MoCp(CO)(NO) adsorbed on Mo(321)
functional: rev-vdW-DF2
remark: some starts fell apart, so it may be short-lived
sum of net atomic Bader charges over the adsorbate: -2.28 e
adsorbate-induced work function change, one adsorbate per 1.67 nm²: -0.25 eV
top harmonic vibrational frequency of the adsorbed species: 3159 cm^-1

Cl2 adsorbed on the α-cristobalite SiO2 (101) surface with 2.4 OSiMe3 nm⁻² and 2.4 OH nm⁻², molecular adsorbate, areal density 0.61 nm⁻²
functional: r2SCAN+rVV10
remark: distant slab atoms move, so it may depend on the cell's size; one of several forms of this termination; at best metastable, as a reacted form is lower in r2SCAN+rVV10
adsorbate charge state from Bader charge analysis (net charge, electron gain negative): -0.02 e
shift in the local vacuum level above the surface upon adsorption: 0.08 eV

SiCl4 adsorbed on Si(100)-(2×1), with one H on each dimer atom, coverage 0.85 per nm², intact
functional: r2SCAN+rVV10
adsorbate charge state from Bader charge analysis (net charge, electron gain negative): -0.02 e
shift in the local vacuum level above the surface upon adsorption: -0.03 eV

Co(cyclo[CCHCHCHCH])(CO)2 adsorbed on Si-terminated CoSi2(111)
functional: rev-vdW-DF2
remark: some starts fell apart, so it may be short-lived
sum of net atomic Bader charges over the adsorbate: -1.15 e
adsorbate-induced work function change, one adsorbate per 1.49 nm²: -0.52 eV
top harmonic vibrational frequency of the adsorbed species: 3150 cm^-1

NH2(ads) on NH-precovered Ir(111) with a NH areal density of 3.9 × 10^14 cm⁻², in-plane cell area 1.03 nm²
functional: rev-vdW-DF2
remark: the layer has a lower arrangement that the search missed; the search may have missed a lower arrangement of the layer
sum of net atomic Bader charges over the adsorbate: -0.23 e
change in surface work function after adsorption: -0.46 eV
top harmonic vibrational frequency of the adsorbed species: 3422 cm^-1

CHC adsorbed on Si-terminated ZrSi2(021) (axes c < a < b)
functional: rev-vdW-DF2
sum of net atomic Bader charges over the adsorbate: -2.16 e
adsorbate-induced work function change, one adsorbate per 0.92 nm²: -0.24 eV
top harmonic vibrational frequency of the adsorbed species: 2986 cm^-1

dicobalt hexacarbonyl tert-butylacetylene adsorbed on Ru(0001), with a full layer of H in fcc hollows, coverage 0.63 per nm², intact
functional: r2SCAN+rVV10
adsorbate charge state from Bader charge analysis (net charge, electron gain negative): -0.06 e
Φ(with adsorbate) − Φ(without adsorbate): 0.12 eV

atomic O adsorbed on hydroxylated monoclinic ZrO2(-111), with 2.3 terminal OH, 2.3 bridging OH and 2.3 H2O per nm², adsorbate loading of 0.75 per nm²
functional: r2SCAN+rVV10
adsorbate charge state from Bader charge analysis (net charge, electron gain negative): -0.63 e
shift in the local vacuum level above the surface upon adsorption: 0.02 eV
adsorbate magnetic moment, Hirshfeld spin analysis, magnitude: 0.00 Bohr magnetons

H2Se on an initially clean TiO2(101) surface, anatase polymorph, molecular adsorbate, areal density 0.86 nm⁻²
functional: r2SCAN+rVV10
adsorbate charge state from Bader charge analysis (net charge, electron gain negative): 0.10 e
shift in the local vacuum level above the surface upon adsorption: -0.36 eV

Al(Me-amd)(CH3) adsorbed on Al/Ir-terminated IrAl(110), Me-amd: N,N'-dimethylacetamidinate
functional: rev-vdW-DF2
sum of net atomic Bader charges over the adsorbate: 0.54 e
adsorbate-induced work function change, one adsorbate per 1.02 nm²: -1.28 eV
top harmonic vibrational frequency of the adsorbed species: 3040 cm^-1

CCHN adsorbed on NiAl(110) exposing both Al and Ni atoms
functional: rev-vdW-DF2
sum of net atomic Bader charges over the adsorbate: -2.19 e
adsorbate-induced work function change, one adsorbate per 0.94 nm²: -0.22 eV
top harmonic vibrational frequency of the adsorbed species: 3005 cm^-1

TiCl4/fluorinated w-ZnO(10-10) (11.9 F nm⁻²), molecular adsorbate, areal density 0.75 nm⁻²
functional: r2SCAN+rVV10
remark: partly dissociated, with a bond stretched by over 18%; the surface is metastable, as it has a lower form; at best metastable, as a reacted form is lower in r2SCAN+rVV10; a bond of the surface opens
adsorbate charge state from Bader charge analysis (net charge, electron gain negative): -0.02 e
shift in the local vacuum level above the surface upon adsorption: -0.15 eV

CHC(O)CCHCHC adsorbed on Rh(211)
functional: rev-vdW-DF2
sum of net atomic Bader charges over the adsorbate: -0.99 e
adsorbate-induced work function change, one adsorbate per 1.07 nm²: -0.31 eV
top harmonic vibrational frequency of the adsorbed species: 3032 cm^-1

C2 adsorbed on the Mo/N-terminated (001) surface of β-Mo2N
functional: rev-vdW-DF2
sum of net atomic Bader charges over the adsorbate: -1.23 e
adsorbate-induced work function change, one adsorbate per 1.08 nm²: 0.31 eV
top harmonic vibrational frequency of the adsorbed species: 1478 cm^-1

SiCl4 on the 2×1 reconstructed Ge(100) surface terminated by one Cl per dimer atom, molecular adsorbate, areal density 0.78 nm⁻²
functional: r2SCAN+rVV10
adsorbate charge state from Bader charge analysis (net charge, electron gain negative): 0.00 e
shift in the local vacuum level above the surface upon adsorption: 0.02 eV

Ti(HCl)(NH) adsorbed on TiN(100) exposing both N and Ti atoms
functional: rev-vdW-DF2
sum of net atomic Bader charges over the adsorbate: -0.04 e
adsorbate-induced work function change, one adsorbate per 1.07 nm²: -0.15 eV
top harmonic vibrational frequency of the adsorbed species: 3447 cm^-1